Computed values

r2SCAN on HSE06 geometries predicts that a substitutional B atom neighboring Fe at an interstitial site (B_Si–Feᵢ) in diamond cubic elemental silicon in Fd3̄m, #227 (charge +1, spin 2, about Cs symmetry, nucleus: Si with 1 B at 2.17 Å, 3 Si at 2.37 to 2.47 Å and 1 Fe at 2.54 Å, 2.54 Å from the atom with the most spin, mean of 2 alike) (remark: the isotropic part lacks core polarization) has a ²⁹Si Fermi contact term of -4.09 MHz and an axial component b of the ²⁹Si hyperfine tensor (A∥ = a + 2b) of -2.07 MHz.

r2SCAN on HSE06 geometries predicts that a vacancy of C next to a vacancy of Si in 3C-SiC in F-43m (3C polytype, charge 0, spin 1, about C3v symmetry, nucleus: Si with 4 C at 1.88 to 1.89 Å, 4.67 Å from the atom with the most spin, mean of 6 alike) (remark: the isotropic part lacks core polarization) has a ²⁹Si Fermi contact term of -2.18 MHz and an axial component b of the ²⁹Si hyperfine tensor (A∥ = a + 2b) of -0.48 MHz.